OH-covered SiO₂ (101) surface (α-cristobalite model) with 4.9 (Si-O)3Si-OH groups per nm², etch step (*O)3Si(OH) + HF(g) + H2O(g) → (*O)2SiF(OH) + *OH + H2O(g) (HF breaking the Si-O back bond, with H2O as the proton's relay), 1.63 nm² surface cell by rev-vdW-DF2//r2SCAN+rVV10 (remark: not checked against measurements) → total adsorption energy of both molecules before reaction, negative if bound -1.27 eV, energy change of reaction, separated reactants to products after desorption 0.10 eV, overall reaction energy at the most favorable site found, separated reactants to separated products -0.40 eV, energy of the adsorbed products relative to the separated reactants, before desorption -0.37 eV
(111) surface of silicon with every outermost atom terminated by a single hydrogen atom, etch step (*Si)GeH2F + HF(g) + H2O(g) → *SiH + GeH2F2(g) + H2O(g) (HF breaking the last Ge-Si back bond, with H2O as the proton's relay), 1.15 nm² surface cell by r2SCAN+rVV10 (remark: not checked against measurements) → total adsorption energy of the two co-adsorbed reactants (negative for exothermic adsorption) -1.00 eV, ΣE(isolated products) − ΣE(isolated reactants) -0.18 eV, reaction energy ΔEr (free reactants to adsorbed products, desorption excluded) -0.65 eV, combined desorption energy of the two volatile products 0.47 eV
4H-SiC(0001) surface with each topmost Si atom terminated by one H atom, etch step (*C)2SiF2 + HF(g) + H2O(g) → (*C)SiF3 + *CH + H2O(g) (HF breaking the Si-C back bond, with H2O as the proton's relay; once the site has reacted with 1 HF), 0.98 nm² surface cell by RPBE//r2SCAN+rVV10 (remark: not checked against measurements; on the hexagonally stacked one of this polytype's two terraces) → total adsorption energy of the two co-adsorbed reactants (negative for exothermic adsorption) -0.33 eV
Si₀.₅Ge₀.₅(100)-(2×1) with one H per dimer atom, etch step (*Ge)2Ge(OH)2 + H2O(g) + H2O(g) → (*Ge)Ge(OH)3 + *GeH + H2O(g) (H2O breaking the Ge-Ge back bond, with a second H2O as the proton's relay; once the site has reacted with 1 H2O), 1.22 nm² surface cell by ωB97M-V//r2SCAN+rVV10 (remark: not checked against measurements; one random arrangement of the alloy) → total adsorption energy of both molecules before reaction, negative if bound -1.03 eV, energy change of reaction, separated reactants to products after desorption 0.27 eV, overall reaction energy at the most favorable site found, separated reactants to separated products 0.12 eV, energy of the adsorbed products relative to the separated reactants, before desorption -0.24 eV, reaction energy of the product desorption step 0.51 eV
fluorinated monoclinic ZrO2(-111), with 18.0 F per nm², etch step *ZrF5 + *O + HF(g) + HF(g) → *ZrF5-F + *O-H + HF(g) (HF splitting its H-F bond over ZrF5 and O, with a second HF as the proton's relay), 1.33 nm² cell by HSE06-D3(BJ)//r2SCAN+rVV10 (remark: not checked against measurements; the surface is metastable, as it has a lower form) → total adsorption energy of the two co-adsorbed reactants (negative for exothermic adsorption) -1.35 eV
germanium (100)-(2×1) whose dimers each hold one OH and one hydrogen, with all OH on the same side of the row, etch step (*Ge)2(*GeH)Ge(OH) + HF(g) + H2O(g) → (*Ge)2(*GeH)GeF + H2O(g) + H2O(g) (HF replacing OH, with H2O as the proton's relay), at a site where one Ge atom starts bonded to O at 1.80, Ge at 2.44, Ge at 2.45, Ge at 2.51 Å, 1.28 nm² cell by RPBE//r2SCAN+rVV10 (remark: not checked against measurements) → total adsorption energy of both molecules before reaction, negative if bound -0.60 eV, energy change of reaction, separated reactants to products after desorption -0.33 eV, energy of the adsorbed products relative to the separated reactants, before desorption -0.54 eV, desorption energy (E_des) of both product molecules 0.21 eV
β-Si₃N₄(0001) surface with 6.0 NH₂ groups and 6.0 NH groups per nm², etch step (*N)2(*NH)Ge(NH2) + HF(g) + H2O(g) → (*N)2(*NH)GeF + H2O(g) + NH3(g) (HF replacing NH2, with H2O as the proton's relay; Ge in place of the reacting Si atom), 1.50 nm² surface cell by r2SCAN+rVV10 (remark: not checked against measurements) → total adsorption energy of the two co-adsorbed reactants (negative for exothermic adsorption) -1.40 eV, ΣE(isolated products) − ΣE(isolated reactants) -0.65 eV, reaction energy ΔEr (free reactants to adsorbed products, desorption excluded) -1.45 eV, combined desorption energy of the two volatile products 0.80 eV
GaN(0001), with three Cl for every four top Ga atoms, etch step *GaCl + *N + HF(g) + H2O(g) → *GaCl-F + *N-H + H2O(g) (HF splitting its H-F bond over GaCl and N, with H2O as the proton's relay), at one NGa₄ unit with initial-state N–Ga distances of 1.93, 1.94, 1.95 and 1.98 Å, lateral cell area 1.05 nm² by r2SCAN+rVV10 (remark: not checked against measurements; other bonds change too; the polar slab has an unscreened field) → total adsorption energy of both molecules before reaction, negative if bound -1.43 eV